compound, space group, system, theory, remark, E_form [eV atom⁻¹], experiment
P2O5, Fdd2, -, DFT-r2SCAN, -, -2.16, "formation enthalpy -3096 kJ/mol for P4O10, or -2.292 eV/atom (orthorhombic, 298 K)"
NaAg2BiS4, I-42m, -, DFT (LDA), -, -0.29, -
Al2Ge2O5, P-3m1, -, DFT-r2SCAN, doubtful: it includes the strain energy of another functional's geometry, -1.80, -
Hg2MgTe3, P3m1, -, MACE-MPA-0 (machine-learned potential), -, -0.42, -
TiSi2O6, C2, -, SevenNet-0 (machine-learned potential), -, -2.91, -
TiNiGa, P-62m, -, SevenNet-0 (machine-learned potential), -, -0.59, -
ZrS2, P42/nmc, -, DFT-PBEsol, doubtful: it includes the strain energy of another functional's geometry, -1.42, "ZrS2 (trigonal, P-3m1): formation enthalpy -569 kJ/mol"
TaZrTi2O8, Cmm2, -, SevenNet-0 (machine-learned potential), -, -3.06, -
HfZr2MoSi4, Pmmm, -, DFT-PBE, doubtful: it includes the strain energy of another functional's geometry, -0.38, -
ordered Cd0.25Mg0.75S0.75Se0.25, P3m1, -, DFT (LDA), doubtful: it includes the strain energy of another functional's geometry, -1.24, -
RbLaAsCl, R3m, -, DFT-PBEsol, -, -1.48, -
BaPbSn2O6, P4/mmm, -, revPBE+D3, doubtful: it includes the strain energy of another functional's geometry, -1.70, -
ordered Ga0.75Al0.25N, Amm2, -, DFT-PBE, doubtful: it includes the strain energy of another functional's geometry, -0.71, -
ordered GaP0.5As0.5, P3m1, "ordered, space group P3m1, 33% unlike pairs", r²SCAN+D3(BJ), -, -0.47, -
NbSiC2, P3m1, P3m1 order with 12% unlike pairs, PET-OMAD-S (machine-learned potential), -, 0.00, -
Ge3Si3N8, R3, -, PET-OMAD-S (machine-learned potential), -, -0.65, -
zinc tin nitride, P-6m2, -, rev-vdW-DF2, -, 0.61, -
ordered W0.25Mo0.75S1.5Se0.5, Pm, -, vdW-DF-cx, doubtful: it includes the strain energy of another functional's geometry, -1.00, -
CrNbS4, Cmmm, -, DFT-PBE, doubtful: it includes the strain energy of another functional's geometry, -0.78, -
Ti6AlBSb, P-6, -, DFT-PBEsol, -, -0.49, -
Mn2Co4GaPb, R-3m, -, MACE-MPA-0 (machine-learned potential), -, 0.01, -
Au3Si, Fm-3m, -, TPSS, -, 0.16, -
ordered Hf0.25Ti0.75O2, P2, -, WC, doubtful: it includes the strain energy of another functional's geometry, -3.24, -
Ag7Mg, P-6m2, -, RPBE, doubtful: it includes the strain energy of another functional's geometry, -0.02, -